Calculated properties

- Ni₁₂Pd₂Ge₇ in P6̄, neutral palladium vacancy (VPd) (site 1 of 2), 42-atom supercell: vdW-DF3-opt2 density of states N(E) averaged over approximately E_F ± 0.4 eV 0.452 states/eV per atom